DFT results

With r2SCAN, we obtain for Hf4NiAs [I422] a formation enthalpy of -0.6 eV atom⁻¹.
With r2SCAN+rVV10, we obtain for CaAlTaO5 [C2/c] a formation enthalpy of -3.4 eV atom⁻¹.
With PBEsol, we obtain for lukkulaisvaaraite (Ag2Pd14Te9) a formation enthalpy of -0.3 eV atom⁻¹.
Calculations on β-Mg2P2O7 [C2/m] with r2SCAN yield a formation enthalpy of -2.8 eV atom⁻¹.